First-principles data

With HISS, we obtain for low-density amorphous InGaZnO4 (5.24 g/cm³) with an O vacancy (168-atom model no. 2, EF = E_CBM, chemical potential from ½O2) (remark: a learned potential made the glass; not checked against measurements) a lowest formation energy plus long-range migration barrier (charge +2) of 4.84 eV.